Computed values

Q: What does r²SCAN+rVV10 give for the band of the bend of CH bonded to two C and Hf (mixed with the C-C stretch of CH bonded to two C and Hf; the highest in wavenumber of 5 such; 4 modes per cell) at the reacting site after the step O-Hf(C5H5)2Cl* + H2O → O-Hf(C5H5)2(OH)* + HCl (earlier: HfCp2Cl2 binds at O-H and loses Cl as HCl) on (101)-oriented alpha-cristobalite SiO$_{2}$ with 4.9 Q3 Si-OH surface sites per nm² (1.6 nm² surface cell) (remark: such values missed their lab check in r2SCAN+rVV10; the product may have lower forms)?
A: The harmonic wavenumber of the lowest mode in the band is 1464 cm-1 and the highest harmonic normal-mode frequency within the band is 1475 cm-1.